Computed values

When a KFeCl4(001) slab (#14) (14.6 Å slab) is calculated with HSEsol (remark: doubtful: the run may have ended in a false, metastable or unconverged electronic or spin state), the ionization potential (IP) is 8.60 eV. We ran r2SCAN on the (001) surface of Pb3S2Br2 (C2/m) (7.6 Å film) and found that its ionization potential (IP) is 5.76 eV. We ran HSE06 on a Rb2PdH4(100) slab (#136) (5.8 Å slab) and found that its ionization potential (IP) is 5.13 eV. When the (100) surface plane of argutite (GeO2) (11.1 Å slab) is calculated with rSCAN, the ionization potential (IP) is 8.86 eV. When a CsAlSe2(100) slab (#15) (10.6 Å slab) is calculated with PBEsol+D3, the ionization potential (IP) is 4.49 eV. We ran SCAN+rVV10 on an ordered Cs0.2Rb0.8Br(001) slab (#71) (12.2 Å slab) and found that its ionization potential (IP) is 5.63 eV. When a Cs2VF4(001) slab (#139) (21.9 Å slab) is calculated with HSE06 (remark: not the ground state), the ionization potential (IP) is 2.12 eV. When a K2NaSbO4(100) slab (#82) (6.1 Å slab) is calculated with HISS+SOC, the ionization potential (IP) is 7.65 eV.